Calculations on ordered Mg0.25Zn0.75S (space group I-42m, No. 121) (at a temperature of 300 K) with DFT (r2SCAN) yield a 50% thermal conductivity accumulation frequency at 100 nm grain size of 63 1/cm and a 90% thermal conductivity accumulation frequency at 100 nm grain size of 130 1/cm.
Calculations on Gd2ZrO5 (gadolinium zirconium oxide) (space group Cmcm, No. 63) with DFT (r2SCAN) (remark: without LO-TO splitting) yield an ω_max(Γ) of 689 1/cm.